compound; space group; method; result
Ba₂Pt₈Ge; Amm2; r²SCAN; "nearest-neighbour Pt–Ge distance 2.40 Å; Pt–Pt nearest-neighbor distance 2.67 Å; nearest-neighbour Ba–Pt distance 3.16 Å"
Hf₄TiPd; P4/mmm; r²SCAN; "11 component of the elastic stiffness tensor in Voigt notation 186 GPa; 12 component of the elastic stiffness tensor in Voigt notation 66.9 GPa; 13 component of the elastic stiffness tensor in Voigt notation 110 GPa; 33 component of the elastic stiffness tensor in Voigt notation 103 GPa; 44 component of the elastic stiffness tensor in Voigt notation 68.3 GPa; 66 component of the elastic stiffness tensor in Voigt notation 43.7 GPa"